Computed values

Compound  Space group  Method  Interband ε2 (0.5 eV)  Interband ε2 (0.75 eV)  Interband ε2 (1 eV)  Interband ε2 (1.25 eV)  Interband ε2 (1.5 eV)  Interband ε2 (2 eV)
monoclinic BaCeCuS₄  P2₁/m, No. 11  r²SCAN  8.2  16  10  9.2  9.0  4.6